DFT results

orthorhombic ordered Ge0.5Sn0.5O2 (Cmmm) by SevenNet-l3i5 (machine-learned potential) → average volume per atom 11.2 Å3/atom